{"compound": "Fe2PdCo6", "space_group": "C2/m", "method": "SevenNet-0 (machine-learned potential)", "remark": "without LO-TO splitting", "ω_max(Γ) [cm⁻¹]": 243}
{"compound": "tetragonal Cd3Cu4Rh", "space_group": "I4/mmm, no. 139", "method": "HISS", "remark": "without LO-TO splitting", "ω_max(Γ) [cm⁻¹]": 195}
{"compound": "tetragonal Al3NbPt2", "space_group": "P4/mmm, no. 123", "method": "PET-OMat-S (machine-learned potential)", "remark": "without LO-TO splitting", "ω_max(Γ) [cm⁻¹]": 325}
{"compound": "cubic AsCsNa2", "space_group": "Fm-3m, no. 225", "method": "GGA-PBEsol", "remark": "without LO-TO splitting", "ω_max(Γ) [cm⁻¹]": 136}